First-principles data

When ordered Sn0.2Si0.8C in #156 is calculated with PBEsol, the electron band mass is 0.33 m_0.